Simulation summary

Ga2SbB2P5 (Cm), on the lattice of Ga2AlB2P5 by HSE => density of states within about 0.2 eV of the Fermi level 0.195 states/eV per atom
Cu2 Nb1 Ti1 (P4/mmm) by r2SCAN+D3(BJ) => formation energy 0.0 eV per atom